DFT results

With DFT (PBEsol), we obtain for the (001) surface of Ba2HfO4 [I4/mmm] (20.0 Å film) an E_surf of 0.58 J m⁻².
With r2SCAN meta-GGA, we obtain for orthorhombic Pt3Ni2Al (010) [Cmmm, No. 65] (film thickness 5.8 Å) (remark: doubtful) an E_surf of 2.06 J m⁻².
Calculations on rhombohedral Ni2CuGe4 (10-11) [R-3m, No. 166] (film thickness 9.8 Å) with SevenNet-0 (machine-learned potential) yield an E_surf of 0.57 J m⁻².
With DFT (PBEsol), we obtain for monoclinic RbTiSe2 (001) [C2/c, No. 15] (film thickness 5.5 Å) an E_surf of 0.68 J m⁻².